Computed values

Co5Ni3 (I-4m2) was studied in r2SCAN meta-GGA, where its elastic stiffness constant C11 equals 294 GPa, its elastic stiffness constant C12 equals 167 GPa, its elastic stiffness constant C13 equals 194 GPa, its elastic stiffness constant C33 equals 290 GPa, its elastic stiffness constant C44 equals 171 GPa and its elastic stiffness constant C66 equals 140 GPa.